{"formula": "NbMgLa2O6", "sg": "P2_1/c", "xc": "r2SCAN", "theoretical VBM–CBM gap [eV]": 0.64}
{"formula": "Ba5B3O9Cl", "sg": "C222_1", "xc": "HSE06", "theoretical VBM–CBM gap [eV]": 5.35}
{"formula": "IrSc7La8O24", "sg": "P-1", "xc": "HSE06", "theoretical VBM–CBM gap [eV]": 4.09}
{"formula": "ferroelectric NbLiO3", "sg": "R3c", "xc": "DD-r2SCANH with spin-orbit coupling", "theoretical VBM–CBM gap [eV]": 5.68, "measured": "band gap 4.2 eV (trigonal, single crystal)"}
{"formula": "wolframite-type WMnO4", "xc": "HSE06", "theoretical VBM–CBM gap [eV]": 3.53}
{"formula": "NiRbAsO4", "sg": "R-3", "xc": "HSE06", "theoretical VBM–CBM gap [eV]": 4.77}
{"formula": "scheelite-type BaMoO4", "sg": "I41/a", "xc": "DD-r2SCANH with spin-orbit coupling", "theoretical VBM–CBM gap [eV]": 7.05, "measured": "optical gap 4.47 eV (scheelite, powder, ball-milled 30 min at 850 rpm, crystallite size 27 nm, UV-Vis absorption)"}
{"formula": "V15TiO24", "sg": "P1", "xc": "r2SCAN+U", "theoretical VBM–CBM gap [eV]": 0.30}
{"formula": "AgNb4C2", "sg": "Cmcm", "xc": "r2SCAN", "theoretical VBM–CBM gap [eV]": 0.00}
{"formula": "Xe8F56PI7", "sg": "I4", "xc": "HSE06", "theoretical VBM–CBM gap [eV]": 4.70}
{"formula": "Bi2LuO4I", "sg": "P4/mmm", "xc": "HSE06", "theoretical VBM–CBM gap [eV]": 2.22}
{"formula": "ScBi3O6", "sg": "R-3", "xc": "HSE06", "theoretical VBM–CBM gap [eV]": 3.44}